Computed values

Sc4PSb3 in Cmmm was studied in r2SCAN, where its electronic density of states near the Fermi level (within about 0.2 eV) equals 0.150 states/eV per atom.
Within HSE06, Ta4ZnGeC2 in P-6m2 (in the unit cell of V4ZnGeC2) is found to have an electronic density of states near the Fermi level (within about 0.2 eV) of 0.362 states/eV per atom.
In2SnGeTe4 in P2/m was studied in WC, where its electronic density of states near the Fermi level (within about 0.2 eV) equals 0.432 states/eV per atom.
V6N2O in P-31m was studied in HSE06, where its electronic density of states near the Fermi level (within about 0.2 eV) equals 0.537 states/eV per atom.